* WNbSi4, slab cut parallel to the (001) plane, with a thickness of about 12 Å: DFT (PBEsol) mean density of states in a window of roughly ±0.2 eV centred on EF 0.438 states/eV per atom
* Ga2ScN3 (space group No. 186), As atom occupying a N lattice site (next to 3 Ga and 1 Sc), site fraction 1/24: DFT (PBE) cell length a 3.347 angstrom, cell parameter along the c axis 16.17 angstrom, average distance from the impurity site to the 4 nearest atoms 2.399 angstrom, ΔV_atom/V_atom 2.849 %
* Ga4AlAs5 (space group No. 82), neutral vacancy on the As sublattice (next to 4 Ga), relative to the pure elements, supercell of 40 atoms: SevenNet-0 (machine-learned potential) defect formation energy 2.61 eV
* bismuth, slab cut parallel to the (11-20) plane, approximately 12 Å thick, with In on the outermost Bi sites: DFT (PBE) mean nearest-neighbour distance 3.097 angstrom, thickness excluding van der Waals radii 8.603 angstrom, dNN between a substituted site and the rest of the film 3.101 angstrom
* B4N2PAs (space group P3m1): SevenNet-0 (machine-learned potential) (remark: doubtful: it relaxed to a cell whose proportions differ from the given one's by over 8%) shear modulus (VRH average) 95.40 GPa, VRH Young's modulus 260.4 GPa, second-order elastic constant C11 469.0 GPa, second-order elastic constant C12 330.5 GPa, second-order elastic constant C13 186.4 GPa, second-order elastic constant C33 544.1 GPa
* chalcopyrite silver indium selenide, (110) face, 13.1 Å thick layer: MS2 (remark: doubtful: it includes the strain energy of another functional's geometry) surface energy per unit area 0.30 J/m²
* NbC (space group Immm): DFT (PBE) mean density of states in a window of roughly ±0.4 eV centred on EF 0.360 states/eV per atom
* Ga2SeS (space group P3m1), sheet, 2 layers: DFT-LDA cleavage energy Ecl 0.16 J/m²
* L21 MnCo2Si: revPBE mean density of states in a window of roughly ±0.4 eV centred on EF 0.351 states/eV per atom, spin polarization P close to the Fermi level 67.18 %, largest local magnetic moment (spin contribution) 2.832 Bohr magnetons; vs measured: ordered moment = 3.6 μB (L21, for Mn)
* Li2SnN2 (space group P-3m1), (11-20) surface, 9.8 Å film: r2SCAN meta-GGA VBM depth below vacuum 4.50 eV
* MgO (space group I4/mmm), F substituting for O, under -1.2% of biaxial strain in the (001) plane, 1 in 16: DFT (PBE) substitution energy 2.84 eV
* lithium chloride (space group No. 166), neutral vacancy on the Cl sublattice, biaxially strained by +1% in the (111) plane, cell of 32 atoms: RPBE calculated max. energy gap near EF 4.027 eV, calculated E_LUMO − E_HOMO 1.254 eV; vs measured: undoped LiCl (phase not stated): band gap = 9.4 eV (minimum gap)
* Ti2N2O (space group Cmc21): MACE-MPA-0 (machine-learned potential) shear modulus (VRH average) 25.72 GPa, VRH Young's modulus 68.76 GPa, Poisson's ratio νH in the Hill approximation 0.337, longitudinal wave speed cL in a polycrystal 6.158 km/s, transverse sound velocity vt of the polycrystalline aggregate 3.057 km/s, ΘD (elastic) 398.3 K
* PtNiSi (space group No. 216), (110) face, 5.9 Å thick layer: DFT (PBE) vacuum work function 4.85 eV
* rutile germanium dioxide (space group No. 136), (101) face, 9.7 Å thick layer: DFT (PBE) VBM depth below vacuum 7.41 eV
* cubic SrF2 (space group Fm-3m), O substituting for F, 1 in 16: DFT (PBEsol) total spin moment per cell 1 Bohr magnetons, largest local magnetic moment (spin contribution) 0.841 Bohr magnetons